As measured, Si0.5Ge0.5 (alloy, amorphous) has an optical gap of 1.45 eV (film, hydrogenated a-Si,Ge:H, about 50 at.% Ge, glow discharge, Tauc plot).
Task: estimate the GLLB-SC result for zinc-blende SiGe [F-43m].
Answer: calculated band-gap energy 0.9 eV

Task: estimate the GGA-PBE result for In3PAsN [Pm].
Answer: N-site bond length averaged over the 4 nearest neighbours 2.289 Å

Experiment gives ZrO2 (α, P21/c) a formation enthalpy of -1097.5 kJ/mol (298 K).
Q: What does LDA give for t-ZrO2?
A: The formation energy from the elements is -3.9 eV per atom.

Task: estimate the GGA-PBEsol result for Na2H2BiI [Pm] (remark: doubtful).
Answer: harmonic average of the effective mass of holes over crystal directions 0.653 m0

Q: What does MACE-MPA-0 (machine-learned potential) give for TaNb3C3 [R3m] (ε_biax = +1% in the (0001) plane)?
A: The E(ε) − E(0) is 3.864 meV per atom and the average in-plane stress (tensile positive) is 4.869 GPa.

Q: What does LDA give for CdZnS2 [Cm]?
A: The volume per atom is 21 A^3/atom.

Experimentally, Ag (fcc, Fm-3m) has a bulk modulus of 104 GPa (293 K, adiabatic).
Q: What does PET-OMat-S (machine-learned potential) give for 2H-Ag?
A: The bulk elastic modulus is 87 GPa.

Task: estimate the SevenNet-l3i5 (machine-learned potential) result for In3AlO6 [R3].
Answer: volume per atom 12 A^3/atom

Q: What does PET-MAD-S 1.6 (machine-learned potential) give for Ga4Al3N7 [R3m]?
A: The volume per atom is 11 A^3/atom.

Task: estimate the PBEsol+D3 result for a sheet of Bi4SeTe5 (+2% uniaxial strain along a shortest lattice vector).
Answer: calculated minimum direct band gap 1.125 eV

Q: What does r²SCAN+D3(BJ) give for Li2CuClBr2 [P3m1]?
A: The electron effective mass m* is 0.39 m0.

Q: What does GGA-PBEsol give for W3MoO12 [Pmm2]?
A: The cell length a is 5.320 Å, the b-axis lattice constant is 10.64 Å, the lattice parameter c is 3.937 Å, the crystal density is 6.253 g/cm³, the nearest-neighbor distance averaged over all atoms is 1.827 Å and the shortest O nearest-neighbour distance is 1.719 Å.